{"formula": "Fe3PtPdNi11", "sg": "Pmm2", "case": "Ru substituting for Fe (site 1 of 3), 1 in 6", "xc": "DFT (PBEsol)", "density of states N(E) averaged over approximately EF ± 0.4 eV [states/eV per atom]": 1.137, "spin polarization near EF [%]": -44.48, "total spin magnetic moment of the cell [Bohr magnetons]": 30.49, "highest spin magnetic moment among all atomic sites [Bohr magnetons]": 2.979}
{"formula": "K2NiF6 (110)", "sg": "Fm-3m, No. 225", "case": "film thickness 11.4 Å", "xc": "r2SCAN meta-GGA", "ionization potential [eV]": 8.56}
{"formula": "GeSSe", "sg": "P21/c", "xc": "PET-MAD-S 1.6+D3(BJ) (machine-learned potential)", "arithmetic mean of the Voigt and Reuss shear moduli [GPa]": 9.06, "E_Hill [GPa]": 22.86, "νH": 0.262}
{"formula": "LaYRhCu (110)", "sg": "F-43m, No. 216", "case": "film thickness 12.3 Å", "xc": "DFT (PBEsol)", "density of states N(E) averaged over approximately EF ± 0.2 eV [states/eV per atom]": 0.793}
{"formula": "Li2MnBr5", "sg": "Cm, No. 8", "xc": "HSE12", "calculated width of the largest electronic gap close to EF [eV]": 2.511, "calculated highest occupied to lowest unoccupied eigenvalue gap [eV]": 1.931, "highest spin magnetic moment among all atomic sites [Bohr magnetons]": 4.070}
{"formula": "Hf3ZrS5Te3", "sg": "P3m1, No. 156", "xc": "OFR2", "density of states N(E) averaged over approximately EF ± 0.4 eV [states/eV per atom]": 0.225}
{"formula": "Cd2SnSiAs4", "sg": "I-4, No. 82", "case": "Ta_{Sn}, sublattice concentration 1/4", "xc": "r2SCAN meta-GGA", "substitutional energy [eV]": 0.90}
{"formula": "MnCuFe3Al3", "sg": "Imm2, No. 44", "xc": "DFT (PBEsol)", "density [g cm⁻³]": 6.564, "avg. NN distance rNN [Å]": 2.415, "mean Mn–neighbor distance (14 nearest neighbors) [Å]": 2.630, "mean Cu–neighbor distance (14 nearest neighbors) [Å]": 2.631}
{"formula": "Sr3Ni3Ga4 (11-20)", "sg": "R3m, No. 160", "case": "film thickness 5.1 Å", "xc": "HSE06 hybrid DFT", "remark": "doubtful: it includes the strain energy of another functional's geometry", "surface formation energy [J m⁻²]": 1.00}
{"formula": "WMo8 (100)", "sg": "I4/mmm, No. 139", "case": "film thickness 9.4 Å", "xc": "HISS", "work function φ [eV]": 3.52}
{"formula": "Sc4CS3", "sg": "Cmmm, No. 65", "xc": "HISS", "bulk elastic modulus [GPa]": 121}
{"formula": "Tl3FeCl5", "sg": "Fmmm, No. 69", "case": "Cd_{Tl} (9-fold site), sublattice concentration 1/12", "xc": "DFT (PBEsol)", "total spin magnetic moment of the cell [Bohr magnetons]": 15, "highest spin magnetic moment among all atomic sites [Bohr magnetons]": 3.198}